SnSi4C5 (space group I-4) by r²SCAN -> calculated smallest direct gap 2.494 eV
Ag1 Cu1 Ga2 O4 (space group No. 187) by DD-PBE0 -> calculated smallest direct gap 3.014 eV
BaPtF (space group R-3m) by BLYP -> calculated smallest direct gap 1.155 eV
Al5PAsSb3 (space group Imm2), at 3 GPa by HSE06 -> calculated smallest direct gap 1.496 eV
Al1 B1 N1 P1 (space group No. 26), (100) in-plane biaxial strain of -1.5% by PBE0 -> calculated smallest direct gap 2.464 eV
Ge1 K3 Se3 (space group No. 12), (010) in-plane biaxial strain of -3.6% by LDA -> calculated smallest direct gap 2.098 eV
ordered CdTe$_{0.75}$Se$_{0.25}$ (space group No. 38) by HSE06 -> calculated smallest direct gap 1.367 eV
Ag1 K4 Rb1 Sb2 (space group No. 166) by PBEsol+D4+SOC -> calculated smallest direct gap 1.042 eV
ordered LuAgSe$_{1.5}$S$_{0.5}$ (space group No. 8), under 2 GPa pressure by r2SCAN0 -> calculated smallest direct gap 3.559 eV
GaPOTeSe2 (space group P1) by DD-RSH-CAM -> calculated smallest direct gap 2.680 eV
γ-InSe by LDA -> calculated smallest direct gap 0.197 eV; vs observed: smallest direct gap = 1.35 eV (rhombohedral)
Mg2Zn3O5 (space group I4/mmm) by HSE06 -> calculated smallest direct gap 4.549 eV; vs observed: Zn0.6Mg0.4O (alloy, wurtzite, P63mc): optical gap = 4.35 eV (film, 298 K, approximate, excitonic absorption edge, barrier layers, optical transmittance)
Cd2Hg5Te7 (space group R3m) by HSE06 -> calculated smallest direct gap 0.232 eV
weberite-type La$_3$TaO$_7$, ε_[100] = -0.5%, uniaxial by HSE06 -> calculated smallest direct gap 5.128 eV; vs observed: unstrained La3TaO7 (orthorhombic weberite, Cmcm): band gap = 4.6 eV
zincblende GaSb (space group No. 216) by HSE06 -> calculated smallest direct gap 0.795 eV; vs observed: band gap = 0.68 eV (sphalerite, 298 K)
F6 Pb1 Pd1 (space group No. 148), (0001) in-plane biaxial strain of -1% by HSE12s+SOC (remark: doubtful: it relaxed to a cell whose proportions differ from the given one's by over 8%) -> calculated smallest direct gap 3.596 eV, energy relative to the unstrained cell 0.106 meV/atom, mean in-plane stress, positive in tension -0.072 GPa
double perovskite Sr2AlTaO6 (space group Fm-3m), +3% biaxial strain in the (110) plane by r2SCANh -> calculated smallest direct gap 4.717 eV
Pb1 Pt4 Si3 Ti4 (space group No. 121), fixed Ti$_4$Pt$_4$GeSi$_3$ cell by r2SCAN50 -> calculated smallest direct gap 3.473 eV
ordered Cd$_{0.2}$Zn$_{0.8}$S$_{0.6}$Te$_{0.4}$ (space group No. 160) by mBJ -> calculated smallest direct gap 1.579 eV
ordered GeS$_{0.2}$Se$_{0.6}$Te$_{0.2}$ (space group No. 160), (0001) in-plane biaxial strain of -0.5% by HSEsol -> calculated smallest direct gap 0.634 eV
Ac1 Br1 Ge1 Mg1 (space group No. 166) by HSE06+D3(BJ) -> calculated smallest direct gap 1.530 eV
Al2CO (space group P-4m2), +2% biaxial strain in the (001) plane by HSE06 -> calculated smallest direct gap 2.589 eV
ordered W$_{0.25}$Mo$_{0.75}$S$_{0.25}$Se$_{1.75}$ (space group No. 156), under 1.5 GPa pressure by HSE06+D3(BJ) -> calculated smallest direct gap 1.470 eV
Al3 P1 Sb2 (space group No. 156) by HSE06 -> calculated smallest direct gap 0.685 eV
Al1 H1 Na1 P1 (space group No. 186), under 5 GPa pressure by r²SCAN -> calculated smallest direct gap 3.406 eV
Ca6 S1 Se4 Te1 (space group No. 12) by HSEsol -> calculated smallest direct gap 3.389 eV
Ni2GeO6 (space group C2/m) by LDA -> calculated smallest direct gap 1.292 eV
Ba2 K1 O1 P1 (space group No. 123) by HSE06 -> calculated smallest direct gap 1.142 eV
chalcopyrite MgGeP$_2$, (100) in-plane biaxial strain of +2% by HSE06 -> calculated smallest direct gap 2.236 eV, energy relative to the unstrained cell 5.604 meV/atom, mean in-plane stress, positive in tension 1.997 GPa; vs observed: unstrained MgGeP2 (sphalerite, F-43m): band gap = 2.0 eV
Be2 N3 Sb1 Si2 (space group No. 5) by RS-DDH -> calculated smallest direct gap 2.880 eV
MgLiCuSnS4 (space group I-4), +3% biaxial strain in the (001) plane by HSE06 -> calculated smallest direct gap 2.109 eV, energy relative to the unstrained cell 7.352 meV/atom, mean in-plane stress, positive in tension 1.787 GPa
O10 Pb4 Zr3 (space group No. 139) by HISS -> calculated smallest direct gap 3.603 eV, hole mass (harmonic mean over directions) 0.600 m_e